Computed values

DD-RSH-CAM run on cubic ordered In0.25Al0.75As (space group No. 215), Cd-on-Al substitution (Cd(Al)), alloy with an ordered atomic arrangement (remark: this charge state isn't settled) finished: Cd–As nearest-neighbour bond length for charge +1 = 2.64 Å, Cd off-site displacement, q = +1 = 0.02 Å